Within r²SCAN, Ti$_{2}$Pb$_{2}$Cs$_{2}$O$_{7}$ (P$\bar{3}$m1) is found to have a field gradient Vzz (Cs) of 3.61 ×10²¹ V/m², a field gradient's asymmetry (Cs) of 0.00, a quadrupole coupling size (Cs) of 0.299 MHz, a highest NQR line (Cs) of 0.064 MHz, a field gradient Vzz (Pb) of -34.3 ×10²¹ V/m² and a field gradient's asymmetry (Pb) of 0.00.
Within r²SCAN, AuAgZr (P2$_{1}$/m) is found to have a states at Fermi level with spin-orbit coupling of 0.29 per eV per atom.
Within r2SCAN+rVV10, Rb$_{2}$Mn$_{2}$C$_{12}$O$_{12}$·2H$_{2}$O (P2$_{1}$/c) is found to have a bulk modulus of 43 GPa.
Within r2SCAN+rVV10, Ni$_{11}$Ge$_{2}$Se$_{4}$ (P4mm) is found to have a net magnetic moment of 0.00 μB/atom.
Within r²SCAN, Zr$_{2}$ZnAg$_{2}$F$_{14}$ (C2/m) is found to have a hole mass (along b) of 1.8 m_e, a hole mass (at 19° from [10−1]) of 14 m_e and a hole mass (at 19° from [101]) of 34 m_e.
Ir$_{2}$RuLa$_{6}$Br$_{3}$ (C2/m) was studied in r2SCAN+rVV10, where its states at the Fermi level equals 0.38 per eV per atom.
Au$_{3}$BaAs (I4mm) was studied in r²SCAN, where its quadrupole coupling size (As) equals 55.2 MHz and its highest NQR line (As) equals 27.6 MHz.
VNbMgO$_{6}$ (P4$_{2}$nm) was studied in r²SCAN, where its r2SCAN gap without the coupling equals 1.33 eV.
SrAgGe2 (P21/m) was studied in r²SCAN, where its resistivity times mean free path along worst axis equals 78.3 ×10⁻¹⁶ Ω m².
Within r²SCAN, MgCa$_{12}$Sr$_{6}$ (R$\bar{3}$) is found to have a states at the Fermi level of 1.29 per eV per atom.
WRb$_{2}$F$_{8}$ (Imm2) was studied in r²SCAN, where its distance to the next valence band equals 0.06 eV.
SrCaSn2 (Pmc21) was studied in r²SCAN, where its reflectance (450 nm) equals 42 %, its reflectance (550 nm) equals 48 %, its reflectance (633 nm) equals 48 % and its reflectance (650 nm) equals 46 %.